HSE06 run on InRh5Sc4 in P4/mmm, (1 1 0) facet, 9.1 Å film finished: calculated VBM–CBM gap = 0.00 eV
r²SCAN run on ZnAgY4 in P4/mmm finished: calculated VBM–CBM gap = 0.00 eV
PBEsol run on Pd3Ni in I4/mmm finished: near-Fermi-level density of states (DOS, window half-width ≈ 0.4 eV) = 1.519 states/eV per atom, spin polarization near EF = -41.79 %, largest atomic spin magnetic moment = 0.878 Bohr magnetons
PBEsol run on Ba2ZnAsSb in Cmc21 finished: enthalpy of formation = -0.89 eV/atom